## monoclinic LaAl2In3Te6 (space group Cm)
HSEsol results
remark: doubtful: it includes the strain energy of another functional's geometry
ΔE_mix vs. R3m LaInTe2 and R3m AlInTe2: 45.52 meV atom⁻¹